Calculated properties

- NaAg2MnF6 (space group P2_1/c): PBE+U enthalpy of formation -2.22 eV atom⁻¹
- zinc blende ZnS, -1% biaxial strain in the (001) plane: PBE softest optical mode frequency at q = 0 (negative if unstable) 277.6 cm⁻¹
- Al6NP2As3 (space group P3m1): GFN1-xTB (tight binding) volume per atom 20.0 Å^3/atom
- thallium lead iodide (TlPbI3) (space group Pm-3m): PBEsol0 theoretical energy gap 2.49 eV; vs experiment: TlPbI3 (perovskite-like): band gap = 2.3 eV
- α-beryllium oxide, +0.8% uniaxial strain along [0001]: PBE theoretical energy gap 7.62 eV; vs experiment: unstrained BeO (P63mc): band gap = 10.6 eV
- Fe3CoPt2 (space group P3m1): PBEsol mean density of states in a window of roughly ±0.2 eV centred on E_F 1.150 states/eV per atom, spin polarization around the Fermi energy -64.56 %, largest on-site spin moment 2.776 Bohr magnetons
- TaMo2CuAl7 (space group Cm): PET-OMAD-S (machine-learned potential) (remark: without LO-TO splitting) top zone-centre optical mode 382 cm⁻¹
- RuAg (space group P6_3/mmc): LDA theoretical energy gap 0.00 eV